{"formula": "Ru-Co compound RuCo", "sg": "#166", "xc": "DFT (r2SCAN)", "density of states within about 0.4 eV of the Fermi energy [states/eV per atom]": 1.068, "maximum spin magnetic moment on a single atom [μB]": 1.994}
{"formula": "CuRh₂Se₄ (copper rhodium selenide)", "sg": "#227", "case": "-1.6% equibiaxial strain in (001)", "xc": "DFT (PBEsol)", "density of states within about 0.4 eV of the Fermi energy [states/eV per atom]": 0.435, "total energy per atom referenced to zero strain [meV atom⁻¹]": 4.276, "mean in-plane stress σ∥ (positive = tensile) [GPa]": -2.227}
{"formula": "Zn₆Bi₃BrCl₂", "sg": "#157", "xc": "r2SCAN+D3(BJ)", "density of states within about 0.4 eV of the Fermi energy [states/eV per atom]": 0.165}
{"formula": "CsW₃O₉ (cesium tungsten oxide)", "sg": "#191", "xc": "DFT (LDA)", "density of states within about 0.4 eV of the Fermi energy [states/eV per atom]": 0.122}
{"formula": "Li₄Cr₃NiO₈ (lithium chromium nickel oxide)", "sg": "#166", "xc": "DFT (LDA)", "remark": "not the ground state; doubtful", "density of states within about 0.4 eV of the Fermi energy [states/eV per atom]": 0.355, "spin polarisation near the Fermi level [%]": 76.98}
{"formula": "WTaCN", "sg": "#6", "case": "+4.5% equibiaxial strain in (001)", "xc": "DFT (r2SCAN)", "density of states within about 0.4 eV of the Fermi energy [states/eV per atom]": 0.342, "total energy per atom referenced to zero strain [meV atom⁻¹]": 91.51, "mean in-plane stress σ∥ (positive = tensile) [GPa]": 27.54}
{"formula": "Nb-Sn compound NbSn₂", "sg": "#70", "case": "+1% axial strain in the [010] direction", "xc": "WC", "density of states within about 0.4 eV of the Fermi energy [states/eV per atom]": 0.516}
{"formula": "Zr2WVO8", "sg": "Cmmm", "xc": "DFT (PBEsol)", "density of states within about 0.4 eV of the Fermi energy [states/eV per atom]": 0.490, "spin polarisation near the Fermi level [%]": 60.29, "maximum spin magnetic moment on a single atom [μB]": 1.682}
{"formula": "W₃ReS₆Se₂", "sg": "#156", "xc": "DFT (PBE)", "density of states within about 0.4 eV of the Fermi energy [states/eV per atom]": 0.238, "spin polarisation near the Fermi level [%]": 20.73, "maximum spin magnetic moment on a single atom [μB]": 0.403}
{"formula": "Nb₃ReS₄Se₄", "sg": "#156", "case": "-2% equibiaxial strain in (0001)", "xc": "GFN1-xTB (tight binding)", "remark": "doubtful: it relaxed to a cell whose proportions differ from the given one's by over 8%", "density of states within about 0.4 eV of the Fermi energy [states/eV per atom]": 0.943, "total energy per atom referenced to zero strain [meV atom⁻¹]": 3.713, "mean in-plane stress σ∥ (positive = tensile) [GPa]": -2.072}
{"formula": "Ga₆NSb₅", "sg": "#8", "xc": "DFT (PBEsol)", "density of states within about 0.4 eV of the Fermi energy [states/eV per atom]": 0.188}
{"formula": "Nb₃Mo₃C₂N₄", "sg": "#164", "xc": "DFT (PBEsol)", "density of states within about 0.4 eV of the Fermi energy [states/eV per atom]": 0.447, "GH [GPa]": 208.7, "E_VRH [GPa]": 519.0, "elastic constant C11 [GPa]": 544.5, "elastic constant C12 [GPa]": 187.9, "elastic constant C13 [GPa]": 216.8}
{"formula": "platinum disulfide (PtS₂)", "sg": "#205", "xc": "DFT (PBE)", "density of states within about 0.4 eV of the Fermi energy [states/eV per atom]": 0.643}
{"formula": "Hf₈C₃N₃", "sg": "#12", "case": "-2% equibiaxial strain in (001)", "xc": "optB88-vdW", "density of states within about 0.4 eV of the Fermi energy [states/eV per atom]": 0.430}
{"formula": "Li₄Fe₄As₃Bi", "sg": "#99", "case": "AFM, alternating (100) planes", "xc": "AM05", "density of states within about 0.4 eV of the Fermi energy [states/eV per atom]": 0.535, "maximum spin magnetic moment on a single atom [μB]": 1.555, "ΔE relative to the FM-initialized calculation [meV per Fe atom]": -70.72}
{"formula": "SnSi₅ (tin silicide)", "sg": "#187", "xc": "DFT (PBEsol)", "density of states within about 0.4 eV of the Fermi energy [states/eV per atom]": 0.125}
{"formula": "ScCoTe (scandium cobalt telluride)", "sg": "#129", "xc": "DFT (PBEsol)", "density of states within about 0.4 eV of the Fermi energy [states/eV per atom]": 0.812, "energy difference ΔE with respect to the F4̄3m ordered configuration [meV atom⁻¹]": 619.3}
{"formula": "Cs₃Cu₈Se₆ (cesium copper selenide)", "sg": "#12", "case": "+1% equibiaxial strain in (001)", "xc": "DFT (PBEsol)", "remark": "doubtful", "density of states within about 0.4 eV of the Fermi energy [states/eV per atom]": 0.236}
{"formula": "Ag₂ZnIn₂S₅ (silver zinc indium sulfide)", "sg": "#156", "case": "+4.5% equibiaxial strain in (0001)", "xc": "PBE+D3(BJ)", "density of states within about 0.4 eV of the Fermi energy [states/eV per atom]": 0.363, "total energy per atom referenced to zero strain [meV atom⁻¹]": 18.11, "mean in-plane stress σ∥ (positive = tensile) [GPa]": 2.498}
{"formula": "thallium metavanadate (TlVO₃)", "sg": "#160", "case": "same cell size and shape as TlNiO₃", "xc": "DFT (LDA)", "density of states within about 0.4 eV of the Fermi energy [states/eV per atom]": 0.368}
{"formula": "RuIr₃O₈ (ruthenium iridium oxide)", "sg": "#148", "case": "+3% equibiaxial strain in (112̄0)", "xc": "PW91", "remark": "doubtful", "density of states within about 0.4 eV of the Fermi energy [states/eV per atom]": 0.629}
{"formula": "HfVN2", "sg": "P4/mmm", "case": "spins ferromagnetic", "xc": "WC", "density of states within about 0.4 eV of the Fermi energy [states/eV per atom]": 0.675, "spin polarisation near the Fermi level [%]": 34.93}
{"formula": "Ti-Ta-Al compound Ti₃Ta₂Al₁₁", "sg": "#99", "xc": "RPBE", "density of states within about 0.4 eV of the Fermi energy [states/eV per atom]": 0.401}
{"formula": "LiHgC₁₂ (lithium mercury carbide)", "sg": "#191", "xc": "DFT (PBEsol)", "remark": "doubtful: it relaxed to a cell whose proportions differ from the given one's by over 8%", "density of states within about 0.4 eV of the Fermi energy [states/eV per atom]": 0.128}